Computed values

Calculations on a Ru dopant on a Ga site (RuGa) in zincblende gallium antimonide (space group F-43m) with DD-RSH-CAM (remark: an unsure finite-size correction; spin-orbit coupling matters here, and is left out; less sure for a partly filled d or f shell; not converged with the cell's size) yield a (0/+) thermodynamic transition level above the valence band edge of 0.14 eV and a (0/+) thermodynamic transition level below the conduction band edge of 0.87 eV.
With ωB97M(2)//PBE0-D3(BJ), we obtain for the gas-phase reaction PhEt → cyclo[C(CH2)CHCHCHCHCH] + CH3 (PhEt: ethylbenzene) a reaction enthalpy at 298 K of 333.6 kJ mol⁻¹.